| compound | system | functional | remark | result |
|---|---|---|---|---|
| clean 2×1-reconstructed Si(001) surface with one P atom at the nearest like surface site to which the reaction site is not bonded | reaction Si2H6(g) → Si2H5* + H* (dissociative adsorption) at the two atoms of one dimer (bare Si and bare Si), 2.36 nm² cell | r2SCAN+rVV10 | - | length of the new Si-Si bond in the product 2.34 Å; length of the new H-Si bond in the product 1.49 Å |
| Cl-covered Si(001)-2×1 | reaction Si2H6(g) + Cl* → SiH3* + SiH3Cl(g) (exchange with a surface group; the two bonds swap partners) at a surface Si atom, 2.36 nm² cell | r2SCAN+rVV10 | - | length of the new Si-Si bond in the product 2.35 Å |
| otherwise H-covered Si(001) with a (2×1) reconstruction | reaction Si2H6(g) → SiH3* + SiH3* (dissociative adsorption; SiH3 goes to the Si atom and SiH3 to the C atom) at the two atoms of one dimer (bare Si and bare C), 2.36 nm² cell | r2SCAN+rVV10 | - | length of the new Si-Si bond in the product 2.34 Å; length of the new Si-C bond in the product 1.88 Å |
| otherwise H-covered Si(001) with a (2×1) reconstruction | reaction Si2H6(g) → SiH3* + SiH3* (dissociative adsorption; SiH3 goes to the Si atom and SiH3 to the Ge atom) at the two atoms of one dimer (bare Si and bare Ge), 2.36 nm² cell | r2SCAN+rVV10 | - | length of the new Si-Si bond in the product 2.35 Å; length of the new Si-Ge bond in the product 2.37 Å |
| H-terminated Si(001)-(2×1) apart from the reaction site, with one subsurface Sn atom directly below the reaction site | reaction SiH2Cl2(g) → SiH2Cl* + Cl* (dissociative adsorption) at the two atoms of one dimer (bare Si and bare Si), 2.36 nm² cell | r2SCAN+rVV10 | - | length of the new Si-Si bond in the product 2.33 Å; length of the new Cl-Si bond in the product 2.09 Å |
| H-passivated Si(001)-2×1, except at the reaction site, with a single Sb atom in the closest non-bonded top-layer site of the same type | reaction Si2H6(g) → SiH3* + SiH3* (dissociative adsorption) at the two atoms of one dimer (bare Si and bare Si), no H on Sb, 2.36 nm² cell | r2SCAN+rVV10 | - | length of the new Si-Si bond in the product (shorter of two) 2.34 Å; length of the new Si-Si bond in the product (longer of two) 2.34 Å |
| otherwise H-covered Si(001) with a (2×1) reconstruction | reaction SiH2Cl2(g) → SiH2Cl* + Cl* (dissociative adsorption; SiH2Cl goes to the Si atom and Cl to the Ga atom) at the two atoms of one dimer (bare Si and bare Ga), 2.36 nm² cell | r2SCAN+rVV10 | - | length of the new Si-Si bond in the product 2.34 Å; length of the new Cl-Ga bond in the product 2.19 Å |
| unrelaxed (coherent) Si0.75Ge0.25(001)-(2×1) layer with the in-plane lattice of Si, −1.0% strain, H-terminated surface | reaction Si2H6(g) + H* → SiH3* + SiH4(g) (exchange with a surface group; the molecule's Si atom gives one of its own H atoms to the leaving group, and takes the surface's) at a surface Si atom, 2.36 nm² cell | r2SCAN+rVV10 | one random arrangement of the alloy | length of the new Si-Si bond in the product 2.33 Å; length of the new Si-H bond in the product 1.49 Å |
| H-terminated Si(001)-(2×1) apart from the reaction site, with one subsurface As atom directly below the reaction site | reaction SiHCl3(g) → SiHCl2* + Cl* (dissociative adsorption) at the two atoms of one dimer (bare Si and bare Si), 2.36 nm² cell | r2SCAN+rVV10 | - | length of the new Si-Si bond in the product 2.33 Å; length of the new Cl-Si bond in the product 2.09 Å |
| clean (2×1)-reconstructed Si0.25Ge0.75(001) | reaction SiH2Cl2(g) → SiHCl2* + H* (dissociative adsorption) at the two atoms of one dimer (bare Si and bare Si), 2.51 nm² cell | r2SCAN+rVV10 | one random arrangement of the alloy | length of the new Si-Si bond in the product 2.32 Å; length of the new H-Si bond in the product 1.49 Å |